Calculated properties

| compound | system | theory | remark | result |
|---|---|---|---|---|
| cubic In$_2$O$_3$ (Ia-3) doped with 1.9×10²¹ cm⁻³ Tl (6.25% of the In sites) | neutral dopant in a periodic supercell, site coordinated by 6 O, undoped r2SCAN lattice parameters, site symmetry 2, without SOC | LAK on r²SCAN geometries | not checked against measurements; another form is close in energy, and other methods may prefer it | conduction band velocity normalized to the undoped band's at the level one electron per dopant would reach (corrected for the dopant array's band folding) 0.96; Bloch character of the unfolded conduction band at the filling level for one electron per dopant atom 85 %; Tl-derived fraction of the conduction band (CB) at the nominal Fermi level for one electron per impurity 16 %; conduction-band character from the original atom on the dopant site before substitution, at the one-electron-per-dopant Fermi level 3.4 % |
| P6_3mc ZnO with a substitutional Ta_Zn concentration of 8.8×10²⁰ cm⁻³ (2.08% of Zn sites) | periodic impurity array (q = 0), undoped r2SCAN latt. params., site sym. 3m, w/o SOC | LAK on r²SCAN geometries | not checked against measurements | band velocity at the Fermi surface normalized to the undoped band's (corrected for the dopant array's band folding) 0.86; Bloch spectral weight of the unfolded band at the Fermi level E$_F$ 73 %; Ta character of the band at the Fermi surface 1.8 %; projected weight of the undoped band on the atom to be replaced, at the Fermi surface 0.9 % |
| GaAs (space group F-43m) doped with B to 1.4×10²¹ cm⁻³ (6.25% substitution of Ga) | without spin-orbit coupling, periodic arrangement of neutral dopant atoms, undoped bulk r2SCAN cell dimensions | LAK on r²SCAN geometries | not checked against measurements | conduction band velocity normalized to the undoped band's at the level one electron per dopant would reach (corrected for the dopant array's band folding) 0.97; Bloch character of the unfolded conduction band at the filling level for one electron per dopant atom 89 %; B-derived fraction of the conduction band (CB) at the nominal Fermi level for one electron per impurity 4.5 %; conduction-band character from the original atom on the dopant site before substitution, at the one-electron-per-dopant Fermi level 3.9 % |
| hexagonal ZnO (P63mc) with I substituting for 2.78% of the O atoms (1.2×10²¹ cm⁻³) | without spin-orbit coupling, periodic arrangement of neutral dopant atoms, undoped bulk r2SCAN cell dimensions | LAK on r²SCAN geometries | not checked against measurements | band velocity at the Fermi surface normalized to the undoped band's (corrected for the dopant array's band folding) 1.01; Bloch spectral weight of the unfolded band at the Fermi level E$_F$ 93 %; I character of the band at the Fermi surface 1.6 %; projected weight of the undoped band on the atom to be replaced, at the Fermi surface 1.5 % |
| InGaZnO4 (R3m) with Zr on 4% of the Ga sites (4.9×10²⁰ cm⁻³) | crystal with Ga and Zn in separate layers, periodic array of neutral dopants, at the undoped r2SCAN lattice, no spin-orbit coupling | LAK on r²SCAN geometries | not checked against measurements | band velocity at the Fermi surface normalized to the undoped band's (corrected for the dopant array's band folding) 0.98; Bloch spectral weight of the unfolded band at the Fermi level E$_F$ 99 %; Zr character of the band at the Fermi surface 0.3 %; projected weight of the undoped band on the atom to be replaced, at the Fermi surface 0.7 % |
| SiGe (space group F-43m) doped with 8.7×10²⁰ cm⁻³ Bi occupying 3.7% of the Ge sublattice | ordered alloy, periodically repeated neutral dopants, lattice constants fixed at the undoped r2SCAN values, no SOC | HSE06 on r²SCAN geometries | not checked against measurements | band velocity at the Fermi surface normalized to the undoped band's (corrected for the dopant array's band folding) 1.01; Bloch spectral weight of the unfolded band at the Fermi level E$_F$ 94 %; Bi character of the band at the Fermi surface 5.6 %; projected weight of the undoped band on the atom to be replaced, at the Fermi surface 2.0 % |
| GaAs (space group F-43m) doped with 3.4×10²⁰ cm⁻³ Be occupying 1.56% of the Ga sublattice | without spin-orbit coupling, periodic arrangement of neutral dopant atoms, undoped bulk r2SCAN cell dimensions | TASK on r²SCAN geometries | not checked against measurements | band velocity at the Fermi surface normalized to the undoped band's (corrected for the dopant array's band folding) 0.99; Bloch spectral weight of the unfolded band at the Fermi level E$_F$ 99 %; Be character of the band at the Fermi surface 0.3 %; projected weight of the undoped band on the atom to be replaced, at the Fermi surface 0.4 % |
| monoclinic Ga$_2$O$_3$ (β phase, C2/m) with a substitutional Mo density of 6.3×10²⁰/cm³ (1.67% of the Ga lattice sites) | neutral dopant in a periodic supercell, site coordinated by 6 O, undoped r2SCAN lattice parameters, without SOC | LAK on r²SCAN geometries | not checked against measurements | conduction band velocity normalized to the undoped band's at the level one electron per dopant would reach (corrected for the dopant array's band folding) 0.99; Bloch character of the unfolded conduction band at the filling level for one electron per dopant atom 98 %; Mo-derived fraction of the conduction band (CB) at the nominal Fermi level for one electron per impurity 0.4 %; conduction-band character from the original atom on the dopant site before substitution, at the one-electron-per-dopant Fermi level 0.9 % |
| InGaZnO4 (R3m) with H on 1.56% of the O sites (7.7×10²⁰ cm⁻³) | crystal with Ga and Zn in separate layers, periodic array of neutral dopants, site beside 1 Ga and 3 Zn, at the undoped r2SCAN lattice, no spin-orbit coupling | TASK on r²SCAN geometries | not checked against measurements | band velocity at the Fermi surface normalized to the undoped band's (corrected for the dopant array's band folding) 0.91; Bloch spectral weight of the unfolded band at the Fermi level E$_F$ 94 %; H character of the band at the Fermi surface 0.3 %; projected weight of the undoped band on the atom to be replaced, at the Fermi surface 0.7 % |
| 3C-SiC (F-43m) with Sn on 3.7% of the Si sites (1.8×10²¹ cm⁻³) | periodic array of neutral dopants, at the undoped r2SCAN lattice, no spin-orbit coupling | HSE06 on r²SCAN geometries | not checked against measurements | conduction band velocity normalized to the undoped band's at the level one electron per dopant would reach (corrected for the dopant array's band folding) 1; Bloch character of the unfolded conduction band at the filling level for one electron per dopant atom 98 %; Sn-derived fraction of the conduction band (CB) at the nominal Fermi level for one electron per impurity 4.0 %; conduction-band character from the original atom on the dopant site before substitution, at the one-electron-per-dopant Fermi level 2.5 % |
| hexagonal ZnO (P63mc) with H substituting for 2.78% of the O atoms (1.2×10²¹ cm⁻³) | periodic impurity array (q = 0), undoped r2SCAN latt. params., site sym. 3m, w/o SOC | LAK on r²SCAN geometries | not checked against measurements; another form is close in energy, and other methods may prefer it | band velocity at the Fermi surface normalized to the undoped band's (corrected for the dopant array's band folding) 0.86; Bloch spectral weight of the unfolded band at the Fermi level E$_F$ 86 %; H character of the band at the Fermi surface 0.8 %; projected weight of the undoped band on the atom to be replaced, at the Fermi surface 1.5 % |
| GaAs (space group F-43m) doped with 3.4×10²⁰ cm⁻³ Te occupying 1.56% of the As sublattice | without spin-orbit coupling, periodic arrangement of neutral dopant atoms, undoped bulk r2SCAN cell dimensions | TASK on r²SCAN geometries | not checked against measurements | band velocity at the Fermi surface normalized to the undoped band's (corrected for the dopant array's band folding) 1; Bloch spectral weight of the unfolded band at the Fermi level E$_F$ 99 %; Te character of the band at the Fermi surface 1.0 %; projected weight of the undoped band on the atom to be replaced, at the Fermi surface 0.6 % |